DFT results

Formula, Symmetry, Case, Theory, Computed band-gap energy [eV]
tetragonal Sn2Rh2Ba, I4/mmm, -, HSE06, 0.00
wurtz-stannite Cu2MgSiSe4, -, under +6.75% shear between [010] and [100], HSE06, 2.04
rhombohedral InZnPtBa, R3m, -, HSE12s+SOC, 0.00
tetragonal Cr2Zr2Sc4ON, I4/mmm, -, GGA-PBEsol, 0.00